Computed values

Compound & Symmetry & Method & Electronic DOS in a window of about ±0.2 eV centered on the Fermi energy [states/eV per atom] \\
\hline
TaN & P6$_3$/mmc & DFT-LDA & 0.463 \\
Ta2Cr3Ru & R-3m & r²SCAN+SOC & 1.250 \\